Calculated properties

Formula, Space group, Theory, Bulk modulus B [GPa]
PoGa2Se4, #87, DFT-PBEsol, 22
Y2ScHf3Ir6, #71, DFT-r2SCAN, 179
Cu3Pd5Sn3, #8, PET-OMat-S (machine-learned potential), 129
BaCaZn2Sn2, #164, DFT-PBEsol, 43
TiCo8, #139, PET-OMat-S (machine-learned potential), 179
Cd4HgS3Se2, #160, Stillinger-Weber (force field), 59
Y3AsS2, #71, SevenNet-l3i5 (machine-learned potential), 90
Co7Cu3, #38, PET-OMat-S (machine-learned potential), 177
Sr6Pt2Au, #162, DFT-PBEsol, 29
PtSe2Br2, C2/m, rVV10, 34
Hf3IrAu2Al3, #189, PET-OMAD-S (machine-learned potential), 147
Mg3La2Pd2, #12, MACE-MPA-0 (machine-learned potential), 54
La5As2P2Sb, #12, MACE-MPA-0 (machine-learned potential), 60
Ni2AuGa, #51, DFT-PBEsol, 188
Fe2IrAl3, #123, MACE-MPA-0 (machine-learned potential), 163
Zr2InGa2, #127, DFT-HSE06, 115
Sc8BiSb3S4, #42, PET-OMAD-S (machine-learned potential), 75
Sr2Cu2In2Se3S3, Cm, PET-OMat-S (machine-learned potential), 44
Y5AsSb4, #139, SevenNet-0 (machine-learned potential), 62
Ca4PdPt3In2, P1, PET-OMAD-S (machine-learned potential), 72
La2InGe2, P4/mbm, MACE-MPA-0 (machine-learned potential), 61
Nb2V2C3, C2/m, PET-OMat-S (machine-learned potential), 220
Ba3Ta2O7, I4/mmm, DFT-HSE06, 150
KNaGe2As2, #156, PET-OMAD-S (machine-learned potential), 32
Hf3Ti5Ru2, P1, PET-MAD-S 1.6 (machine-learned potential), 130
SrMgPd2Ga, I-4m2, PET-OMat-S (machine-learned potential), 60
Cs2K4IBr5, #65, PET-OMat-S (machine-learned potential), 11
TiRh2Si, #139, DFT-PBEsol, 240
Mg4ZrTi3O12, #2, rigid-ion Morse (force field), 183
Fr2ScAgCl6, #225, PET-MAD-S 1.6 (machine-learned potential), 28
Y2Ag2Mg2Ga, #8, PET-MAD-S 1.6 (machine-learned potential), 61
TiIrGe, #187, DFT-r2SCAN, 209